Computed values

With DFT-r2SCAN, we obtain for Gd2B3C2 [Cmmm] a volume per atom of 12.5 A^3/atom.
With r2SCAN+rVV10, we obtain for SrCo$_3$O$_4$ [Cmmm] (remark: doubtful) a volume per atom of 13.1 A^3/atom.
Calculations on HgScAu [P$\bar{6}$2m] with DFT-HSE06 yield a volume per atom of 20.2 A^3/atom.
Calculations on Nb$_2$MoGe$_2$Si$_4$ [C2] (at 6 GPa) with rVV10 yield a volume per atom of 14.8 A^3/atom.
Calculations on V$_3$Co$_2$ [P4/mmm] with PET-OMat-S (machine-learned potential) yield a volume per atom of 12.4 A^3/atom.
Calculations on AgRbLi$_2$Te$_2$ [P4mm] with vdW-DF yield a volume per atom of 31.5 A^3/atom.
Calculations on Be$_8$Ta$_3$Ti [Fmmm] with DFT-PBEsol yield a volume per atom of 11.2 A^3/atom.
With MACE-MPA-0 (machine-learned potential), we obtain for RuCo$_6$Ni$_2$ [Immm] a volume per atom of 11.4 A^3/atom.